r²SCAN+D4 gives AlIn$_3$Sb$_4$ in #221 (remark: doubtful) a N(E) within ~0.4 eV of E$_F$ of 0.517 states/eV per atom. PBEsol gives Fe replacing Co (FeCo) (site 1 of 2) in La$_2$Co$_3$ in #64 (16.7% Fe) a N(E) within ~0.4 eV of E$_F$ of 1.089 states/eV per atom, a spin polarization ratio near the Fermi energy of -30.59 %, a net spin magnetization integrated over the cell of 4.28 μB and a highest spin magnetic moment among all atomic sites of 1.760 μB.